Simulation summary

| Formula | Symmetry | Case | Theory | Remark | Result |
|---|---|---|---|---|---|
| Sr2AgZn | P4/mmm | neutral Ag self-interstitial, 32-atom supercell | r2SCAN | - | D(E) averaged from about 0.4 eV below to about 0.4 eV above EF 0.677 states/eV per atom |
| Ru5PdGa6 | C2/m | - | optPBE-vdW | - | D(E) averaged from about 0.4 eV below to about 0.4 eV above EF 0.614 states/eV per atom |
| CoNi2InSb | P-6m2 | Sn substituting for In, 1 in 6 | HSE06 | doubtful: the cells may be in different spin or electronic states, so their differences needn't come from the stated change | D(E) averaged from about 0.4 eV below to about 0.4 eV above EF 0.270 states/eV per atom |
| CrAl5 | C2/c | Mn substituting for Cr, 1 in 6 | MS-B86bl | - | D(E) averaged from about 0.4 eV below to about 0.4 eV above EF 0.355 states/eV per atom; DOS spin polarization near EF 7.59 %; net magnetic moment of the simulation cell (spin only) 4.21 Bohr magnetons; highest spin moment of any atom 1.782 Bohr magnetons |
| TiV5W6 | Immm | - | PBEsol | - | D(E) averaged from about 0.4 eV below to about 0.4 eV above EF 0.963 states/eV per atom; G_Hill 62.27 GPa; Hill-averaged Young's modulus 172.6 GPa; ν (Hill average) 0.386; vL (polycrystal) 4.969 km/s; transverse elastic wave velocity in the polycrystal 2.145 km/s |
| corundum-type Ti2O3 | R-3c | Si substituting for O, 1 in 24 | vdW-DF3-opt2 | doubtful: the average over energy may be far from the value at the Fermi level itself, and can even change the other way | D(E) averaged from about 0.4 eV below to about 0.4 eV above EF 0.522 states/eV per atom |
| V3B2 | P4/mbm | Br substituting for B, 1 in 12 | LDA | - | D(E) averaged from about 0.4 eV below to about 0.4 eV above EF 0.419 states/eV per atom |
| Ni3Al8 | C2/m | - | PBEsol | - | D(E) averaged from about 0.4 eV below to about 0.4 eV above EF 0.492 states/eV per atom |
| V2PdNi | Cmmm | - | r2SCAN+rVV10 | - | D(E) averaged from about 0.4 eV below to about 0.4 eV above EF 0.886 states/eV per atom |
| HfCo6Si6 | P6/mmm | Fe substituting for Co, doped with 5.56% iron | r2SCAN | doubtful: the cells may differ in a second way, such as a distortion that only some of them made, so their differences needn't come from the stated change | D(E) averaged from about 0.4 eV below to about 0.4 eV above EF 0.472 states/eV per atom |
| Fe4Al3B2 | P4/mmm | Zn substituting for Al (next to 2 Al, 4 B and 8 Fe), 1 of 12 replaced | LDA | - | D(E) averaged from about 0.4 eV below to about 0.4 eV above EF 0.663 states/eV per atom |
| Sc8As3Te3Se | R-3m | neutral Se on the As site, 30-atom supercell | r2SCAN+D3(BJ)+SOC | - | D(E) averaged from about 0.4 eV below to about 0.4 eV above EF 0.542 states/eV per atom |